Computed values

| Compound | Symmetry | Functional | Total magnetic moment per atom [μB/atom] |
|---|---|---|---|
| YSc2Ti3B12 | P6mm | r2SCAN meta-GGA | 0.00 |
| Y₂Pt₂O₇ | Imma | HSE06 hybrid DFT | 0.00 |
| kyanite (Al2SiO5) | P-1 | r2SCAN meta-GGA | 0.00 |
| GaN₃ | P4̄3m | HSE06 hybrid DFT | 0.00 |
| Mg₅B₆O₂ | R3̄m | r2SCAN meta-GGA | 0.00 |
| Ti₄Nb₄C₅N₃ | R3̄m | r2SCAN meta-GGA | 0.00 |
| InMoS₂ | P6̄m2 | DFT-LDA | 0.00 |
| ScTi₂Ru₃ | P4/mmm | r2SCAN meta-GGA | 0.00 |
| Cs₄B₆Bi₅Sb₆ | R3 | HSE06 hybrid DFT | 0.00 |
| calcite-type iron borate | R3̄c | HSE06 hybrid DFT | 0.00 |
| NaBeP | P4/nmm | r2SCAN meta-GGA | 0.00 |
| Li2Ca8O9 | R-3m | r2SCAN meta-GGA | 0.00 |
| Si₃F₁₀ | Pm | HSE06 hybrid DFT | 0.00 |
| TlPbCuGeO₄ | P2₁/c | r²SCAN+U | 0.00 |
| Ir₂Sn₃ | P6₃/mmc | r2SCAN meta-GGA | 0.00 |
| OsBeGe | Fdd2 | r2SCAN meta-GGA | 0.00 |
| Be₂GeS₄ | I4̄ | r²SCAN+rVV10 | 0.00 |
| MoB3 | R-3m | r2SCAN meta-GGA | 0.00 |
| LiMgAlF₆ | P3̄1c | r2SCAN meta-GGA | 0.00 |
| trifluorosulfonium tetrafluoroborate | Cmc2₁ | HSE06+D3 | 0.00 |
| Tl₂Ti₂O₇ | C2/m | r2SCAN meta-GGA | 0.00 |
| ordered Mg₀.₇₅Hg₀.₂₅Te | P4̄m2 | r²SCAN+rVV10 | 0.00 |
| TiMoC2 | P21/c | r2SCAN meta-GGA | 0.00 |
| Rb4Pt3S5 | R3c | r2SCAN meta-GGA | 0.00 |